- amorphous In-Ga-Zn-O (In:Ga:Zn = 1:3:2), O atom (neighbours Ga at 1.85 Å (which has 4 O), Zn at 2.05 Å (5 O), In at 2.19 Å (4 O), In at 2.39 Å (6 O); 2.62 Å from the defect) at interstitial H (charge -1; as H on metal; nearest metals In at 1.8 Å, Zn at 2.0 Å, In at 2.8 Å, Ga at 2.9 Å and Zn at 3.2 Å): r2SCAN ΔSCF (remark: not checked against measurements; a learned potential made the glass; usually not the lowest form at this charge; without the cell's charged background, about 0.2 eV higher per unit of positive charge) O 1s core-level shift (CLS) from the mean O binding energy in the pristine film -0.46 eV
- amorphous In-Ga-Zn oxide (In:Ga:Zn = 4:2:3), O atom (neighbours Ga at 1.81 Å (which has 4 O), Ga at 1.85 Å (4 O), Zn at 2.13 Å (4 O), In at 2.35 Å (6 O); 3.1 Å from the defect) at an O vacancy (charge +2; the missing O was bonded to 1 In, 1 Ga and 2 Zn; nearest metals Zn at 2.3 Å, Zn at 2.3 Å, Ga at 2.9 Å, Ga at 3.2 Å and In at 3.7 Å): r2SCAN ΔSCF (remark: not checked against measurements; a learned potential made the glass; includes a lasting rearrangement of the glass; without the cell's charged background, about 0.2 eV higher per unit of positive charge) O 1s core-level shift (CLS) from the mean O binding energy in the pristine film 1.24 eV